Formula & Space group & System & Method & Remark & Result \\
\hline
ScWN3 & R3c & interstitial Cd & DFT-r2SCAN & with one Sc atom pushed out of its site, with the framework broken & binding energy of an extra cadmium atom to the host lattice -3.50 eV \\
Sc3SbTe3 & I4_132 & Cd_i & r²SCAN+rVV10 & - & binding energy of an extra cadmium atom to the host lattice -0.61 eV; relaxation volume Ω_rel of an interstitial cadmium atom 12.0 Å^3; net cell magnetic moment change ΔM for one added Cd atom 0.00 Bohr magnetons \\
In8AgLa2 & P4/mmm & Cd_i & DFT-r2SCAN & - & binding energy of an extra cadmium atom to the host lattice -0.08 eV; relaxation volume Ω_rel of an interstitial cadmium atom 19.5 Å^3; net cell magnetic moment change ΔM for one added Cd atom 0.00 Bohr magnetons \\
MgCd3Te4 & Amm2 & interstitial Cd & r²SCAN+rVV10 & - & binding energy of an extra cadmium atom to the host lattice -1.92 eV; relaxation volume Ω_rel of an interstitial cadmium atom 24.9 Å^3; net cell magnetic moment change ΔM for one added Cd atom 0.00 Bohr magnetons \\